{"compound": "HfMo4Ta5", "space_group": "P4/mmm", "method": "r2SCAN", "absorptive part ε2 of the interband dielectric function averaged from 800 to 2500 nm": 49}